| compound | space group | functional | calculated band gap [eV] |
|---|---|---|---|
| lithium beryllium silicate (Li2BeSiO4) | C222_1 | HSE06 | 7.69 |
| C2H4O2SeS | Pc | G0W0 with spin-orbit coupling | 5.94 |
| HgAg2GeSe2S2 | C2 | r²SCAN | 0.37 |
| GaCuMn | P6_3/mmc | r²SCAN | 0.00 |
| KScO2 | R-3m | HSE06 | 5.36 |
| FeTlO3 | Pnma | r²SCAN+U | 0.73 |
| V3SrO7 | Pmmn | r²SCANh | 3.01 |
| MgBiO3 | R3 | HSE06 | 1.96 |